Computed values

We ran DFT (r2SCAN) on bcc Mo Σ5 (310)[001] symmetrical tilt grain boundary with Br impurity (substituting on the most open Mo site, one solute atom per 0.78 nm²) (remark: this method missed its lab check) and found that its E_seg relative to a substitutional site in bulk Mo (negative if bound) is -1.56 eV.

We ran DFT-PBEsol on gold at the coincidence-lattice interface between the (110) face of Mo and the (001) face of TiN (one solute atom per 0.84 nm², matched at 12:10 surface cells, rotated by 26.2°, TiN strained by -1.9% and -4.1%) (remark: not checked against measurements; an idealized interface, with no sites tried inside the TiN) and found that its impurity segregation energy from substitutional solution in bulk molybdenum, energetically most favourable site (negative if bound) is -1.10 eV.